Mg$_2$SeS [Pmc2$_1$, #26], 1/1 superlattice / HSE06 / hole eff. mass (directional harmonic avg.): 0.700 m0
BaSrSe4Te2 [P-4], 1 + 1 superlattice / PBEsol / hole eff. mass (directional harmonic avg.): 0.308 m0
CdSiN$_2$ [I$\bar{4}$2d, #122] / LAK / hole eff. mass (directional harmonic avg.): 1.105 m0
BaCaO4 [Cmmm], 1 + 1 superlattice / PBEsol (remark: doubtful: two programs disagree under PBEsol) / hole eff. mass (directional harmonic avg.): 2.461 m0
Hg$_2$Cd$_2$Mg$_2$S$_4$TeSe [Cm, #8], 1/1 superlattice / r2SCAN / hole eff. mass (directional harmonic avg.): 0.327 m0
RbScSeS [Pc], 2 + 2 superlattice / r2SCAN (remark: doubtful) / hole eff. mass (directional harmonic avg.): 0.556 m0
NbKO$_3$ [Amm2, #38] / mBJ (remark: doubtful) / hole eff. mass (directional harmonic avg.): 1.892 m0
MgSiSb$_2$ [I$\bar{4}$2d, #122] / HSE06 / hole eff. mass (directional harmonic avg.): 0.196 m0
Cd$_2$HgMgSe$_4$ [I$\bar{4}$, #82], 1/1 superlattice / HSE06 / hole eff. mass (directional harmonic avg.): 0.295 m0
AlKSb [C2/m, #12] / HSE06 / hole eff. mass (directional harmonic avg.): 0.449 m0
Sr$_2$SbBr [R$\bar{3}$m, #166] / mBEEF / hole eff. mass (directional harmonic avg.): 0.642 m0
Cd$_2$ScLaCs$_2$S$_6$ [Amm2, #38], 2/2 superlattice / r2SCAN (remark: doubtful: two programs disagree under PBEsol) / hole eff. mass (directional harmonic avg.): 1.637 m0
Mg3ZnSe4 [P-43m] / mBJ / hole eff. mass (directional harmonic avg.): 0.634 m0 / median optical transition energy: 7.123 eV
CsScTe2 [R-3m] / HSE06 / hole eff. mass (directional harmonic avg.): 0.314 m0
LaCl$_2$I [P2$_1$/m, #11] / PBEsol (remark: doubtful) / hole eff. mass (directional harmonic avg.): 1.272 m0
Mg$_4$Hg$_2$S$_2$Te$_3$Se [Cm, #8] / GLLB-SC / hole eff. mass (directional harmonic avg.): 0.265 m0